Within PBEsol, eta′-Cu6Sn5 is found to have a median phonon energy weighted by contribution to the resistivity at 77 K of 11 meV.